{"formula": "Fe2NiNO", "sg": "I4mm", "case": "-0.8% biaxial strain in the (100) plane", "xc": "DFT (PBE)", "density of states within about 0.2 eV of the Fermi energy [states/eV per atom]": 0.843, "near-EF spin polarization [%]": -56.47, "largest local spin magnetic moment μ_spin [μB]": 3.442, "strain energy per atom [meV/atom]": 1.349, "mean in-plane stress σ∥ (positive = tensile) [GPa]": -2.443}